Compound  Theory  Remark  Enthalpy of the singlet transition state relative to the separated reactants at 298 K [kJ mol⁻¹]
gas-phase protolysis TaH3Cp2 + CH3SH → TaH3(CH3S)Cp + CpH  PW6B95-D3(BJ)//ωB97X-D3(BJ)  the same calculation in ωB97M-V missed its lab check on activation energies; part of the path wasn't followed, so the barrier may be higher  167.0
homogeneous gas-phase protolytic reaction between Zr(OH)2Cl2 and H2O producing Zr(OH)3Cl and HCl  r²SCAN-D4//ωB97X-D3(BJ)  the same calculation in ωB97M-V missed its lab check on activation energies; the saddle lies below the separated products  10.2